First-principles data

r2SCAN+SOC gives an ultrathin sheet of La2SeSTe4 a density of states within about 0.4 eV of the Fermi level of 0.176 states/eV per atom.
MACE-MPA-0 (machine-learned potential) predicts that zirconium replacing strontium in TaMgSrBaO$_6$ [F$\bar{4}$3m] (sublattice concentration 1/4) has a substitution energy of -4.3 eV.
SevenNet-0 (machine-learned potential) predicts that indium replacing cadmium in CsCl-type CdTm (sublattice concentration 1/16) has a substitution energy of -0.3 eV.
DFT-LDA predicts that gallium replacing nickel in NiCo$_2$Fe [R3m] (25% Ga doping) has a density of states within about 0.4 eV of the Fermi level of 1.300 states/eV per atom, a spin polarisation near the Fermi level of -24.41 %, a net spin moment of the cell of 21.37 μB and a largest spin moment on one atom of 1.936 μB.
DFT (PBEsol) gives a slab model of the (11$\bar{2}$0) surface of ZnBeS$_2$ (parent-cubic {110} orientation, thickness of about 7 Å, with replacement of the outermost sulfur by selenium) an electron affinity of 3.2 eV.
r2SCAN+D3(BJ)-ATM predicts that bromine replacing oxygen in delafossite AlCuO$_2$ [R$\bar{3}$m] (sublattice concentration 1/14) has a substitution energy of 6.8 eV.
HSE06 hybrid DFT predicts that tin replacing yttrium in InYSe$_2$ [R$\bar{3}$m] (sublattice concentration 1/7) has a calculated widest gap near the Fermi level of 1.002 eV and a calculated gap between filled and empty levels of 0.000 eV.
DFT-LDA predicts that CsRbSr2Cl6 [Cmmm] (remark: doubtful: it includes the strain energy of another functional's geometry) has an energy of mixing from CsSrCl3 and RbSrCl3 in the P4/mbm structure of 1.349 meV/atom.
rVV10 predicts that ruthenium replacing tantalum in 1T-TaS$_2$ (sublattice concentration 1/9) has a substitution energy of 1.4 eV.
optB86b-vdW gives a neutral copper interstitial in Pt$_4$Ti$_4$GeSi$_3$ [I$\bar{4}$2m] (24-atom supercell, referenced to the pure elements) (remark: doubtful: it includes the strain energy of another functional's geometry) a defect formation energy of 1.3 eV.
HSE06 hybrid DFT predicts that arsenic replacing oxygen in NiO [R$\bar{3}$m] (sublattice concentration 1/14) (remark: doubtful) has a net spin moment of the cell of 0.000 μB and a largest spin moment on one atom of 1.650 μB.
DFT (PBEsol) predicts that NiLi$_2$O$_3$ [C2/m] has a calculated widest gap near the Fermi level of 0.968 eV and a calculated gap between filled and empty levels of 0.968 eV.